First-principles data

r2SCAN+rVV10 gives anatase TiO2 with 1 Mg for Ti and 2 interstitial H in 8 formula units (lowest arrangement found, stress-free, space group P1, the ideal anatase cell's axes a ≤ b) (remark: this method missed its lab check) an a-axis soft-mode frequency of 113 cm⁻¹, a soft-mode frequency ωs in the b direction of 110 cm⁻¹, a wavenumber of the soft transverse optical phonon polarised along c of 248 cm⁻¹, a relative weight of the soft mode in the phonon part of the permittivity (E ∥ a) of 0.25, a soft-mode fraction of the ionic dielectric constant along b of 0.27 and a soft-mode fraction of the ionic dielectric constant along c of 0.14.
DFT (PBEsol) gives rutile TiO₂ with 1 In_Ti and 1 H_i per 8-f.u. cell (most stable of the configurations tested, unstressed P1 structure, axes as in ideal rutile with a ≤ b) (remark: the same calculation in r2SCAN+rVV10 missed its lab check; undoped rutile TiO2 comes out much too soft) an a-axis soft-mode frequency of 67 cm⁻¹, a soft-mode frequency ωs in the b direction of 67 cm⁻¹, a wavenumber of the soft transverse optical phonon polarised along c of 110 cm⁻¹, a relative weight of the soft mode in the phonon part of the permittivity (E ∥ a) of 0.23, a soft-mode fraction of the ionic dielectric constant along b of 0.25 and a soft-mode fraction of the ionic dielectric constant along c of 0.12.
DFT (PBEsol) gives rutile TiO₂ ((101) film strained 25% of the way to the lattice of MoO2, space group P1, the ideal rutile cell's axes) (remark: the same calculation in r2SCAN+rVV10 missed its lab check; its symmetry isn't settled; r2SCAN+rVV10 missed a lab check of how strain shifts anatase's soft mode; undoped rutile TiO2 comes out much too soft) an a-axis soft-mode frequency of 99 cm⁻¹, a soft-mode frequency ωs in the b direction of 97 cm⁻¹, a wavenumber of the soft transverse optical phonon polarised along c of 80 cm⁻¹, a relative weight of the soft mode in the phonon part of the permittivity (E ∥ a) of 0.12, a soft-mode fraction of the ionic dielectric constant along b of 0.27 and a soft-mode fraction of the ionic dielectric constant along c of 0.41.
r2SCAN+rVV10 predicts that TiO₂ (anatase, 8 f.u.) with Ti partially replaced by 2 Ga and 2 Sb (lowest-energy configuration found, zero stress, space group P2, axes of the ideal anatase cell with a ≤ b) (remark: this method missed its lab check) has an a-axis soft-mode frequency of 275 cm⁻¹, a soft-mode frequency ωs in the b direction of 275 cm⁻¹, a wavenumber of the soft transverse optical phonon polarised along c of 179 cm⁻¹, a relative weight of the soft mode in the phonon part of the permittivity (E ∥ a) of 0.32, a soft-mode fraction of the ionic dielectric constant along b of 0.32 and a soft-mode fraction of the ionic dielectric constant along c of 0.18.
DFT (LDA) predicts that oxygen-deficient Ga-doped rutile TiO₂ (2 Ti-site Ga and 1 O vacancy in 8 f.u.) (most stable configuration found, (101)-oriented film pseudomorphic on RuO₂, P1 symmetry, axes of the ideal rutile cell) (remark: the same calculation in r2SCAN+rVV10 missed its lab check; for one orientation of the dopants; r2SCAN+rVV10 missed a lab check of how strain shifts anatase's soft mode; undoped rutile TiO2 comes out much too soft) has an a-axis soft-mode frequency of 69 cm⁻¹, a soft-mode frequency ωs in the b direction of 69 cm⁻¹, a wavenumber of the soft transverse optical phonon polarised along c of 139 cm⁻¹, a relative weight of the soft mode in the phonon part of the permittivity (E ∥ a) of 0.32, a soft-mode fraction of the ionic dielectric constant along b of 0.33 and a soft-mode fraction of the ionic dielectric constant along c of 0.12.
r2SCAN+rVV10 predicts that perovskite CaTiO3 ((001) film at +2% biaxial strain, space group Pmn21, pseudocubic axes a ≤ b) (remark: this method missed its lab check; the cell is polar, so this may be a frozen ferroelectric's response; r2SCAN+rVV10 missed a lab check of how strain shifts anatase's soft mode) has an a-axis soft-mode frequency of 124 cm⁻¹, a soft-mode frequency ωs in the b direction of 124 cm⁻¹, a wavenumber of the soft transverse optical phonon polarised along c of 147 cm⁻¹, a relative weight of the soft mode in the phonon part of the permittivity (E ∥ a) of 0.11, a soft-mode fraction of the ionic dielectric constant along b of 0.11 and a soft-mode fraction of the ionic dielectric constant along c of 0.18.
r2SCAN+rVV10 predicts that the anatase modification of TiO₂ (film orientation: (112), biaxial strain: -1%, space group: C2/c, axes: ideal anatase cell with a ≤ b) (remark: this method missed its lab check; r2SCAN+rVV10 missed a lab check of how strain shifts anatase's soft mode) has an a-axis soft-mode frequency of 240 cm⁻¹, a soft-mode frequency ωs in the b direction of 240 cm⁻¹, a wavenumber of the soft transverse optical phonon polarised along c of 346 cm⁻¹, a relative weight of the soft mode in the phonon part of the permittivity (E ∥ a) of 0.42, a soft-mode fraction of the ionic dielectric constant along b of 0.42 and a soft-mode fraction of the ionic dielectric constant along c of 0.99.
DFT (PBEsol) predicts that rutile TiO₂ ((101) film strained 50% of the way to the lattice of SnO2, space group P1, the ideal rutile cell's axes) (remark: the same calculation in r2SCAN+rVV10 missed its lab check; r2SCAN+rVV10 missed a lab check of how strain shifts anatase's soft mode; undoped rutile TiO2 comes out much too soft) has an a-axis soft-mode frequency of 87 cm⁻¹, a soft-mode frequency ωs in the b direction of 81 cm⁻¹, a wavenumber of the soft transverse optical phonon polarised along c of 87 cm⁻¹, a relative weight of the soft mode in the phonon part of the permittivity (E ∥ a) of 0.52, a soft-mode fraction of the ionic dielectric constant along b of 0.13 and a soft-mode fraction of the ionic dielectric constant along c of 0.73.
DFT (LDA) gives anatase TiO2 with 2 Al for Ti and 1 O vacancy in 12 formula units (one quasi-random cell, stress-free, space group P1, the ideal anatase cell's axes a ≤ b) (remark: the same calculation in r2SCAN+rVV10 missed its lab check) an a-axis soft-mode frequency of 285 cm⁻¹, a soft-mode frequency ωs in the b direction of 118 cm⁻¹, a wavenumber of the soft transverse optical phonon polarised along c of 356 cm⁻¹, a relative weight of the soft mode in the phonon part of the permittivity (E ∥ a) of 0.10, a soft-mode fraction of the ionic dielectric constant along b of 0.17 and a soft-mode fraction of the ionic dielectric constant along c of 0.12.
DFT (PBEsol) gives a rutile-based superlattice of TiO₂ and GeO₂ layered parallel to the (001) plane (1 and 3 cation planes in turn, stress-free, space group Cmmm, the ideal rutile cell's axes a ≤ b) (remark: the same calculation in r2SCAN+rVV10 missed its lab check; undoped rutile TiO2 comes out much too soft) an a-axis soft-mode frequency of 114 cm⁻¹, a soft-mode frequency ωs in the b direction of 114 cm⁻¹, a wavenumber of the soft transverse optical phonon polarised along c of 402 cm⁻¹, a relative weight of the soft mode in the phonon part of the permittivity (E ∥ a) of 0.31, a soft-mode fraction of the ionic dielectric constant along b of 0.31 and a soft-mode fraction of the ionic dielectric constant along c of 0.13.
DFT (LDA) gives Ruddlesden-Popper Sr4Zr3O10 (stress-free, space group P21/c, the ideal Ruddlesden-Popper cell's axes a ≤ b) (remark: the same calculation in r2SCAN+rVV10 missed its lab check; the Ruddlesden-Popper cell can't hold tilts that may lower it) an a-axis soft-mode frequency of 144 cm⁻¹, a soft-mode frequency ωs in the b direction of 144 cm⁻¹, a wavenumber of the soft transverse optical phonon polarised along c of 156 cm⁻¹, a relative weight of the soft mode in the phonon part of the permittivity (E ∥ a) of 0.15, a soft-mode fraction of the ionic dielectric constant along b of 0.15 and a soft-mode fraction of the ionic dielectric constant along c of 0.20.
DFT (LDA) gives perovskite SrTiO3 with 1 Ba for Sr in 4 formula units ((110) film clamped to the lattice of SrRuO3, space group Pmm2, pseudocubic axes a ≤ b) (remark: the same calculation in r2SCAN+rVV10 missed its lab check; functionals give different space groups; for one orientation of the dopants; the cell is polar, so this may be a frozen ferroelectric's response; r2SCAN+rVV10 missed a lab check of how strain shifts anatase's soft mode; omits the quantum motion that keeps real SrTiO3 non-polar) an a-axis soft-mode frequency of 77 cm⁻¹, a soft-mode frequency ωs in the b direction of 77 cm⁻¹, a wavenumber of the soft transverse optical phonon polarised along c of 63 cm⁻¹, a relative weight of the soft mode in the phonon part of the permittivity (E ∥ a) of 0.51, a soft-mode fraction of the ionic dielectric constant along b of 0.51 and a soft-mode fraction of the ionic dielectric constant along c of 0.96.
DFT (LDA) gives rutile TiO2 with 1 Mg for Ti and 1 O vacancy in 8 formula units (lowest arrangement found, (101) film clamped to the lattice of SnO2, space group P1, the ideal rutile cell's axes) (remark: the same calculation in r2SCAN+rVV10 missed its lab check; for one orientation of the dopants; the cell is polar, so this may be a frozen ferroelectric's response; r2SCAN+rVV10 missed a lab check of how strain shifts anatase's soft mode; undoped rutile TiO2 comes out much too soft) an a-axis soft-mode frequency of 78 cm⁻¹, a soft-mode frequency ωs in the b direction of 72 cm⁻¹, a wavenumber of the soft transverse optical phonon polarised along c of 72 cm⁻¹, a relative weight of the soft mode in the phonon part of the permittivity (E ∥ a) of 0.20, a soft-mode fraction of the ionic dielectric constant along b of 0.12 and a soft-mode fraction of the ionic dielectric constant along c of 0.29.
r2SCAN+rVV10 predicts that SrTiO₃ (perovskite, 8 f.u. cell, 1 In in place of Ti, 1 F in place of O) (most stable configuration found, fully relaxed, P1 symmetry, pseudocubic a ≤ b ≤ c) (remark: this method missed its lab check; the cell is polar, so this may be a frozen ferroelectric's response; omits the quantum motion that keeps real SrTiO3 non-polar) has an a-axis soft-mode frequency of 124 cm⁻¹, a soft-mode frequency ωs in the b direction of 65 cm⁻¹, a wavenumber of the soft transverse optical phonon polarised along c of 127 cm⁻¹, a relative weight of the soft mode in the phonon part of the permittivity (E ∥ a) of 0.19, a soft-mode fraction of the ionic dielectric constant along b of 0.18 and a soft-mode fraction of the ionic dielectric constant along c of 0.10.
DFT (PBEsol) gives perovskite SrHfO3 ((110) film at 0% biaxial strain, space group P-1, pseudocubic axes a ≤ b) (remark: the same calculation in r2SCAN+rVV10 missed its lab check; r2SCAN+rVV10 missed a lab check of how strain shifts anatase's soft mode) an a-axis soft-mode frequency of 123 cm⁻¹, a soft-mode frequency ωs in the b direction of 132 cm⁻¹, a wavenumber of the soft transverse optical phonon polarised along c of 132 cm⁻¹, a relative weight of the soft mode in the phonon part of the permittivity (E ∥ a) of 0.25, a soft-mode fraction of the ionic dielectric constant along b of 0.11 and a soft-mode fraction of the ionic dielectric constant along c of 0.12.
DFT (PBEsol) gives a (110)-oriented SrTiO₃/BaZrO₃ perovskite superlattice (2/2 stacking of cation planes, fully relaxed cell, P2 symmetry, pseudocubic setting a ≤ b) (remark: the same calculation in r2SCAN+rVV10 missed its lab check; the cell is polar, so this may be a frozen ferroelectric's response; omits the quantum motion that keeps real SrTiO3 non-polar) an a-axis soft-mode frequency of 36 cm⁻¹, a soft-mode frequency ωs in the b direction of 36 cm⁻¹, a wavenumber of the soft transverse optical phonon polarised along c of 71 cm⁻¹, a relative weight of the soft mode in the phonon part of the permittivity (E ∥ a) of 0.17, a soft-mode fraction of the ionic dielectric constant along b of 0.30 and a soft-mode fraction of the ionic dielectric constant along c of 0.11.
DFT (LDA) gives perovskite CaTiO3 with 7 Zr for Ti in 8 formula units (one quasi-random cell, stress-free, space group P-1, pseudocubic axes a ≤ b ≤ c) (remark: the same calculation in r2SCAN+rVV10 missed its lab check) an a-axis soft-mode frequency of 84 cm⁻¹, a soft-mode frequency ωs in the b direction of 112 cm⁻¹, a wavenumber of the soft transverse optical phonon polarised along c of 114 cm⁻¹, a relative weight of the soft mode in the phonon part of the permittivity (E ∥ a) of 0.55, a soft-mode fraction of the ionic dielectric constant along b of 0.13 and a soft-mode fraction of the ionic dielectric constant along c of 0.15.
DFT (PBEsol) predicts that MgO in the rock-salt structure with Be occupying 4 of the 16 Mg sites in the cell (one quasi-random cell, (111) film clamped to the lattice of TiN, space group P1, pseudocubic axes a ≤ b ≤ c) (remark: the same calculation in r2SCAN+rVV10 missed its lab check; for one orientation of the dopants; r2SCAN+rVV10 missed a lab check of how strain shifts anatase's soft mode) has an a-axis soft-mode frequency of 379 cm⁻¹, a soft-mode frequency ωs in the b direction of 379 cm⁻¹, a wavenumber of the soft transverse optical phonon polarised along c of 416 cm⁻¹, a relative weight of the soft mode in the phonon part of the permittivity (E ∥ a) of 0.11, a soft-mode fraction of the ionic dielectric constant along b of 0.06 and a soft-mode fraction of the ionic dielectric constant along c of 0.11.
r2SCAN+rVV10 predicts that oxygen-deficient Al-doped rutile TiO₂ (2 Ti-site Al and 1 O vacancy in 8 f.u.) (epitaxial (001) film at a biaxial strain of 0%, most stable of the arrangements tested, Cm phase, in the ideal rutile frame with a ≤ b) (remark: this method missed its lab check; r2SCAN+rVV10 missed a lab check of how strain shifts anatase's soft mode; undoped rutile TiO2 comes out much too soft) has an a-axis soft-mode frequency of 275 cm⁻¹, a soft-mode frequency ωs in the b direction of 275 cm⁻¹, a wavenumber of the soft transverse optical phonon polarised along c of 131 cm⁻¹, a relative weight of the soft mode in the phonon part of the permittivity (E ∥ a) of 0.15, a soft-mode fraction of the ionic dielectric constant along b of 0.15 and a soft-mode fraction of the ionic dielectric constant along c of 0.22.
DFT (LDA) predicts that MgO in the rock-salt structure with Ca occupying 4 of the 16 Mg sites in the cell (P1, one SQS, σij = 0, pseudocubic frame with a ≤ b ≤ c) (remark: the same calculation in r2SCAN+rVV10 missed its lab check) has an a-axis soft-mode frequency of 342 cm⁻¹, a soft-mode frequency ωs in the b direction of 177 cm⁻¹, a wavenumber of the soft transverse optical phonon polarised along c of 252 cm⁻¹, a relative weight of the soft mode in the phonon part of the permittivity (E ∥ a) of 0.07, a soft-mode fraction of the ionic dielectric constant along b of 0.17 and a soft-mode fraction of the ionic dielectric constant along c of 0.14.
r2SCAN+rVV10 predicts that rutile TiO2 with 2 Y for Ti and 1 Mo for Ti in 8 formula units (lowest arrangement found, stress-free, space group Imm2, the ideal rutile cell's axes a ≤ b) (remark: this method missed its lab check; the cell is polar, so this may be a frozen ferroelectric's response; undoped rutile TiO2 comes out much too soft) has an a-axis soft-mode frequency of 163 cm⁻¹, a soft-mode frequency ωs in the b direction of 163 cm⁻¹, a wavenumber of the soft transverse optical phonon polarised along c of 73 cm⁻¹, a relative weight of the soft mode in the phonon part of the permittivity (E ∥ a) of 0.42, a soft-mode fraction of the ionic dielectric constant along b of 0.42 and a soft-mode fraction of the ionic dielectric constant along c of 0.21.
DFT (PBEsol) gives perovskite-type BaZrO₃ (coherently strained (001) film, biaxial ε∥ = -3%, I4/mcm symmetry, referred to pseudocubic axes with b ≥ a) (remark: the same calculation in r2SCAN+rVV10 missed its lab check; r2SCAN+rVV10 missed a lab check of how strain shifts anatase's soft mode) an a-axis soft-mode frequency of 138 cm⁻¹, a soft-mode frequency ωs in the b direction of 138 cm⁻¹, a wavenumber of the soft transverse optical phonon polarised along c of 129 cm⁻¹, a relative weight of the soft mode in the phonon part of the permittivity (E ∥ a) of 0.27, a soft-mode fraction of the ionic dielectric constant along b of 0.27 and a soft-mode fraction of the ionic dielectric constant along c of 0.98.
r2SCAN+rVV10 predicts that oxygen-deficient Sc-doped rutile TiO₂ (2 Ti-site Sc and 1 O vacancy in 8 f.u.) (min-energy config. found, (110) film, +2% biaxial strain, SG Imm2, ideal rutile axes, a ≤ b) (remark: this method missed its lab check; functionals disagree on whether it's polar; for one orientation of the dopants; r2SCAN+rVV10 missed a lab check of how strain shifts anatase's soft mode; undoped rutile TiO2 comes out much too soft) has an a-axis soft-mode frequency of 95 cm⁻¹, a soft-mode frequency ωs in the b direction of 95 cm⁻¹, a wavenumber of the soft transverse optical phonon polarised along c of 203 cm⁻¹, a relative weight of the soft mode in the phonon part of the permittivity (E ∥ a) of 0.79, a soft-mode fraction of the ionic dielectric constant along b of 0.79 and a soft-mode fraction of the ionic dielectric constant along c of 0.36.
r2SCAN+rVV10 predicts that perovskite SrTiO₃:Hf (1 Hf_Ti per 4 f.u.) ((111) film, +2% epitaxial strain, P1 phase, pseudocubic setting a ≤ b ≤ c) (remark: this method missed its lab check; for one orientation of the dopants; the cell is polar, so this may be a frozen ferroelectric's response; r2SCAN+rVV10 missed a lab check of how strain shifts anatase's soft mode; omits the quantum motion that keeps real SrTiO3 non-polar) has an a-axis soft-mode frequency of 51 cm⁻¹, a soft-mode frequency ωs in the b direction of 152 cm⁻¹, a wavenumber of the soft transverse optical phonon polarised along c of 159 cm⁻¹, a relative weight of the soft mode in the phonon part of the permittivity (E ∥ a) of 0.15, a soft-mode fraction of the ionic dielectric constant along b of 0.20 and a soft-mode fraction of the ionic dielectric constant along c of 0.22.